First-principles data

Calculations on a surface Zr atom (bonded to 6 O, and to N of the adsorbate; 1.6 Å below the adsorbate-free surface's top heavy atom) beside intact adsorbed imidazole on surface-hydroxylated m-ZrO2(-111) (4.5 OH_br/nm²) (adsorption density 0.75 nm⁻²) with PBEsol ΔSCF on r2SCAN+rVV10 geometries (remark: its lab check passed, but had no case like this; its calibration, in a metal, may not carry over; less sure for a transition metal in a compound) yield a core-level Zr 3d5/2 binding energy (from the vacuum level of the adsorbate-free surface, calibrated to one measured line) of 185.54 eV.